Computed values

At the ωB97X-D3(BJ) level, the transition state of the gas-phase reaction RuO4 + Si(OH)(NH2)3 → RuO3(OSi(NH2)3)(OH) (singlet path; second reactant: a molecular model of a silanol on nitride; surface modeled: silicon nitride) shows a H-O distance (breaking bond) of 1.30 Å, a H-O Mayer bond order (breaking bond) of 0.32, a Ru-O distance (forming bond) of 2.15 Å, a Ru-O Mayer bond order (forming bond) of 0.56, a H-O distance (forming bond) of 1.13 Å and a H-O Mayer bond order (forming bond) of 0.61.
At the RPBE//rev-vdW-DF2 level, CH3OH* dissociation into CH3* and OH* on Rh(211) (remark: a lower path, on which other bonds change too, may exist) shows an activation barrier from the adsorbed reactant of 1.60 eV and an energy of the transition state relative to the gas-phase reactant of 1.39 eV.
According to LAK + Boltzmann transport with a constant relaxation time, Ru7B3 (P63mc) (r2SCAN structure) (remark: the same calculation in r2SCAN missed its lab check on Hall coefficients for a constant mean free path) has an ordinary weak-field Hall coefficient at 295 K (negative if electron-like) (field along a) of 4.02 ×10⁻¹⁰ m³/C, an ordinary weak-field Hall coefficient at 295 K (negative if electron-like) (field along c) of 10.1 ×10⁻¹⁰ m³/C and an ordinary weak-field Hall coefficient at 295 K (negative if electron-like) (averaged over directions) of 6.03 ×10⁻¹⁰ m³/C.
According to r²SCAN, a defect of charge +2 consisting of holes self-trapped as a peroxide in an amorphous oxide of indium, gallium and zinc in the atomic ratio 2:1:3 (within a few angstroms of a valence-band-edge oxygen atom, originally with zinc neighbors at 1.89, 1.92 and 1.96 Å and one indium at 2.11 Å) (remark: a learned potential made the glass; not checked against measurements, and a related check on crystals missed; a single hole may be bound too weakly; one site in one model; the holes would rather be in the valence band) has an effective correlation energy U of -0.22 eV.
According to r2SCAN+rVV10, a shorted FeCAP made of (001)-oriented Pca21 HfO2 and (0001)-oriented, nitrogen-terminated WN electrodes (8 cation planes thick, NiAs-type WN strained to fit the film, abrupt single-domain model, polarization counted from cubic fluorite, at the interface that the polarization points toward) (remark: not checked against measurements; the electrode is strained by up to 6.7%; an electrode reconstructed; the film reconstructed here) has an areal density of contacts from the film's Hf to the electrode's N of 8.9 per nm², a shortest length of contacts from the film's Hf to the electrode's N of 2.15 Å, a mean length of contacts from the film's Hf to the electrode's N of 2.28 Å, an areal density of contacts from the film's Hf to the electrode's W of 21.7 per nm², a shortest length of contacts from the film's Hf to the electrode's W of 3.34 Å and a mean length of contacts from the film's Hf to the electrode's W of 3.71 Å.
According to r2SCAN+rVV10, tetrakis(tert-butoxo)hafnium adsorbed on a full inhibitor layer of (dimethylamino)trimethylsilane (bound by SiMe3(NMe2) → SiC5H14N* + ½ H2; 1.9 per nm²), less one molecule per cell, on bare Ru(0001) (1.57 nm² cell) (remark: the inhibitors move aside, over an unknown barrier) has a shortest distance from the molecule's H to the surface's Ru of 2.22 Å, a height of the precursor's Hf above the undisturbed layer's top heavy atom of 1.7 Å and a net Bader charge of the adsorbed molecule of -0.10 e.
At the ωB97X-D3(BJ) level, gaseous SiF3(NH2) (name: aminotrifluorosilane) shows a Si-F distance (center to ligand) of 1.580 Å, a Si-N distance of 1.677 Å, a smallest F-Si-F angle of 106 degrees, a largest F-Si-F angle of 110 degrees, a smallest F-Si-N angle of 110 degrees and a largest F-Si-N angle of 116 degrees.
At the transition-state theory on r2SCAN+rVV10 level, the reaction Si(OH)(OtBu)3 → C12H27O4Si* + H* (by O-H scission, opening one of the surface's Si-O bonds; Si(OH)(OtBu)3 = tris(tert-butoxy)(hydroxy)silane) on methyl-functionalized amorphous SiO2 (model of SiOCH) with 2.8 Si-CH3/nm² and 1.4 OH/nm² (1.45 nm² supercell, gas pressure 10 Pa) (remark: this method missed its lab check on sticking probabilities; a lower path may exist; one patch of a glass that a learned potential made; the slab may have a lower form; with estimated vibrations) shows a log10 of the prefactor of the reaction from the adsorbed state in s⁻¹ (250 °C) of 11.8 and a log10 of the rate constant of the reaction from the adsorbed state in s⁻¹ (250 °C) of -1.7.
At the HSE06-D3(BJ)//r2SCAN+rVV10 level, the etch step (*O)(*Si)(*SiH)SiH + HCl(g) → (*O)(*SiH)SiHCl + *SiH (HCl breaking the Si-Si back bond; O inserted in one of its back bonds) on Si(100)(2×1) with two H atoms per dimer (one on each Si) (simulation cell of 1.18 nm²) (remark: not checked against measurements) shows an adsorption energy before reaction (negative if bound) of -0.21 eV and a reaction energy (from the separated reactants to the product) of -0.85 eV.
According to HSE06+rVV10 on r2SCAN+rVV10 geometries, Co single atom on defective free-standing 1H-MoTe2 monolayer with one missing Mo atom (remark: the same calculation in r2SCAN+rVV10 missed its lab check) has a binding energy (at its deepest site, against the free atom, positive if bound) of 5.69 eV and an energy relative to an adatom on the pristine sheet (at its deepest site) of -4.45 eV.
At the r²SCAN level, an O atom (bonded to 2 In and 1 Ga; 3.38 Å from the defect) at an O vacancy holding one H (charge -1; as H on metal; the missing O was bonded to 1 In, 1 Ga and 1 Zn; nearest metals In at 1.6 Å, Ga at 1.7 Å, Zn at 2.5 Å, Zn at 2.7 Å and Ga at 3.7 Å) in amorphous InGaZnO4 (remark: such values missed their lab check; a learned potential made the glass; metals trap two of the electrons, and in HSE06 such forms are almost never as stable as charge +1) shows a quadrupole coupling C_Q of ¹⁷O of 5.67 MHz and a field-gradient asymmetry η of 0.65.
At the rev-vdW-DF2 level, the H-elimination step cyclo[CH2CHCHCHCHCHCHCH]* → cyclo[CHCHCHCHCHCHCHCH]* + H* on an Cu(111) slab (remark: this method missed its lab check) shows an activation barrier from the adsorbed reactant of 0.86 eV.
According to r²SCAN, a Ti_i center in AlAs (aluminum arsenide) has a distance from the Ti atom to its nearest neighbour, Al (charge +2) of 2.63 Å and a distance from the Ti atom to its nearest neighbour, Al (charge +1) of 2.60 Å.
At the ωB97M-V//ωB97X-D3(BJ) level, the gas-phase ligand exchange MoCp2Cl2 + AlH3 → MoHCp2Cl + AlH2Cl shows a Eckart tunneling factor at the highest transition state (100 °C) of 1.2, a Eckart tunneling factor at the highest transition state (200 °C) of 1.1, a Eckart tunneling factor at the highest transition state (300 °C) of 1.1 and a Eckart tunneling factor at the highest transition state (400 °C) of 1.1.
At the rev-vdW-DF2 level, the cyclo[CH2CH2CHCHCH] surface species on platinum (111) shows a shortest bond from adsorbate C to surface Pt of 2.11 Å and a longest C-C bond length within the adsorbate of 1.55 Å.
According to r2SCAN+rVV10, the reaction O-H* + SiCl4 → O-SiCl3* + HCl (first ligand exchange) on hydroxylated monoclinic ZrO2(-111) with 4.5×10¹⁴ cm⁻² bridging OH groups (A = 1.33 nm² per surface cell) has a zero-point correction to the adsorption energy before reaction of 0.04 eV and a zero-point correction to the reaction energy (from the separated reactants to the separated products) of -0.12 eV.